When Ag4 Au3 (Immm) is calculated with PBEsol, the formation energy per atom is -0.06 eV atom⁻¹.
We ran LDA on C₂H₅N₃S₃ (Cc) and found that its electron effective mass m* is 2.60 mₑ.
We ran HSE06 on Al4 Co2 Mn1 (I4mm) (remark: not the ground state; doubtful) and found that its V/N is 12.7 Å³/atom.
We ran r2SCAN on Au1 In2 Pd6 (C2/m) and found that its density of states within about 0.2 eV of the Fermi energy is 0.397 states/eV per atom.
When Cs1 S2 Sc1 (P6₃/mmc) is calculated with HSE06, the electron effective mass m* is 0.52 mₑ.
We ran PET-OMat-S (machine-learned potential) on Ag9 Cu1 (C2/m) and found that its V/N is 17.3 Å³/atom.
We ran PBEsol on ordered Hf₀.₅Zr₀.₅Zn₂ (Immm) and found that its density of states within about 0.2 eV of the Fermi energy is 0.700 states/eV per atom.
We ran r2SCAN on Ge2 Pb1 Si1 (Amm2) and found that its lattice parameter along the a axis is 4.144 Å, its unit cell dimension b is 8.411 Å, its c-axis lattice parameter is 11.98 Å, its density ρ is 6.053 g/cm3, its nearest-neighbor distance averaged over all atoms is 2.491 Å and its shortest Si–neighbor distance in the first coordination shell is 2.402 Å.